First-principles data

Crystal, Space group, Functional, Remark, E_f [eV/atom]
orthorhombic Ga3CoHf4, Pmm2, PET-OMat-S (machine-learned potential), -, -0.45
monoclinic SbIn3S4Te2, Cm, PET-MAD-S 1.6 (machine-learned potential), -, -0.50
monoclinic Ge7Se6Te, C2/m, LAK, doubtful: it includes the strain energy of another functional's geometry, 0.04
Sn5SiC4, R3m, rev-vdW-DF2, -, 0.63
Hf6CuTe2, P-62m, r2SCAN+SOC, doubtful: it includes the strain energy of another functional's geometry, -0.41
orthorhombic GaInSc2N4, Imm2, WC, doubtful: it includes the strain energy of another functional's geometry, -1.15
cubic RhCoMo4, F-43m, SevenNet-l3i5 (machine-learned potential), -, 0.38
rhombohedral Cd6PbTe7, R3m, PBEsol, -, -0.32